{"compound": "non-crystalline SiO₂ with 4.1 surface OH groups per square nanometer", "system": "H2O adsorbed on a full inhibitor layer of butyl(dimethylamino)dimethylsilane (bound by SiMe2(nBu)(NMe2) + H* → SiC6H15* + C2H7N; 2.1 per nm²), surface cell area 1.45 nm²", "method": "transition-state theory on ωB97M-V//r2SCAN+rVV10", "remark": "r2SCAN+rVV10 missed its lab check on layers' densities and losses; one patch of a glass that a learned potential made; the slab has a lower form", "lg(k_des/s⁻¹), molecular desorption, T = 150 °C": 12.3}
{"compound": "TiN(100) (clean surface)", "system": "SiH3(NSi2H6) adsorbed on a full inhibitor layer of butanethiol (bound by BuSH → C4H9S* + ½ H2; 5.6 per nm²), less one molecule per cell,, surface cell area 1.78 nm²", "method": "transition-state theory on optB88-vdW//r2SCAN+rVV10", "remark": "not checked against measurements; its electronic state is in doubt; the reference layer relaxed to a lower form; with estimated vibrations", "lg(k_des/s⁻¹), molecular desorption, T = 150 °C": 10.7, "lg(k_des/s⁻¹), molecular desorption, T = 250 °C": 11.7, "lg(k_des/s⁻¹), molecular desorption, T = 350 °C": 12.4}